Computed values

When the (010) surface of Ag2ZnSiO4 in Pc is calculated with r²SCAN, the E_surf is 0.64 J/m^2. When the (210) surface of Ga2Ni in Fm-3m (non-spin-polarized) is calculated with r²SCAN, the E_surf is 1.50 J/m^2. When the (10-10) surface of GeSi7 in P63mc is calculated with r²SCAN, the E_surf is 1.24 J/m^2. When the (311) surface of AlAuLi in F-43m is calculated with r²SCAN, the E_surf is 0.65 J/m^2. We ran r²SCAN on the (10-10) surface of GaV3Si5 in P3_121 and found that its E_surf is 2.16 J/m^2. When the (311) surface of ZnWO4 in P-43m is calculated with r²SCAN (remark: may be polar), the E_surf is 0.76 J/m^2. When the (110) surface of ordered MgSe0.75S0.25 in P-43m is calculated with r2SCAN+rVV10, the E_surf is 0.66 J/m^2. We ran r²SCAN on the (1-11) surface of Nb2AlLi7O10 in P-1 and found that its E_surf is 0.93 J/m^2. When the (001) surface of TiMg6O8 in C2/m is calculated with r²SCAN, the E_surf is 1.56 J/m^2. When the (001) surface of lanthanum beryllate in C2/c is calculated with r²SCAN, the E_surf is 1.32 J/m^2. When the (110) surface of Ga6HgMg16PbAg8S32 in P-42m is calculated with r²SCAN (remark: may be polar), the E_surf is 0.55 J/m^2. When the (110) surface of Hf2PaO2N3 in Cmcm is calculated with r²SCAN, the E_surf is 1.13 J/m^2. We ran r²SCAN on the (011) surface of Be8Ge8BiP15 in P1 and found that its E_surf is 1.07 J/m^2. We ran LDA on the (10-11) surface of Hf2Sc2HgN3 in P6_3/mmc and found that its E_surf is 1.91 J/m^2. We ran r2SCAN+rVV10 on the (11-1) surface of GaCuTeSe in Cc and found that its E_surf is 0.58 J/m^2. We ran r²SCAN on the (110) surface of AuCu4Sc3 in P4/mmm and found that its E_surf is 1.33 J/m^2.